GGA-PBEsol run on DyNi2Si2 in I4/mmm finished: heat of formation = -0.90 eV atom⁻¹
MACE-MPA-0 (machine-learned potential) run on Al3Au2Hf2IrZr in Amm2 finished: heat of formation = -0.74 eV atom⁻¹